DFT results

r2SCAN meta-GGA run on amorphous Ga-Zn oxide (Ga:Zn = 1:5), Zn atom (bonded to 4 O at 1.93 to 2.12 Å), defect-free, quenched sample 4 (remark: such values missed their lab check; a learned potential made the glass) finished: ⁶⁷Zn quadrupolar coupling constant C_Q = 18.6 MHz, EFG asymmetry parameter η = 0.69
HISS run on an O vacancy near the interface of HfO2/SiO2 on Si(001) (model 2), 0.1 Å into the amorphous SiO2 from interface 3, the second interface of SiO2 with HfO2, at a site bonded to 1 Hf + 1 Si (remark: one site in one model; shallow levels aren't counted; a nearby site is lower; a lower state of another sort isn't counted; includes a wider rearrangement of the stack) finished: most stable defect charge state with the Fermi energy at the top of the silicon valence band = 2 e, stable charge state with the Fermi level at the conduction band minimum of Si = 0.00 e
transition-state theory on ωB97M-V//r2SCAN+rVV10 run on hydroxylated α-quartz SiO2(0001) with 9.7 geminal silanols per nm², etch step (*O)SiF3 + HF(g) + NH3(g) → *OH + NH3(g) + SiF4(g) (HF breaking the last Si-O back bond, with NH3 as the proton's relay; once the site has reacted with 1 HF), 1.44 nm² supercell (remark: r2SCAN+rVV10 missed its lab check on barriers; a barrierless path may exist; a lower path may exist; the products lie above the transition state) finished: log10(k/s⁻¹) from an intermediate at 25 °C = -6.6, log10(k/s⁻¹) from an intermediate at 250 °C = 2.3, log10(k/s⁻¹) from an intermediate at 600 °C = 7.0
HSE06 on r2SCAN+rVV10 geometries run on polar orthorhombic (Pca21) Hf0.5Zr0.5O2 with Gd on 12.5% of the cation sites and compensating vacancies on 3.12% of the O sites, (001) film at -2% biaxial strain, one quasi-random Hf14Zr14Gd4O62 cell, uniform polarization reversal with oxygen crossing the cation planes, through Pbcm (remark: 4f levels left out) finished: calculated electronic band gap (at the transition state) = 4.75 eV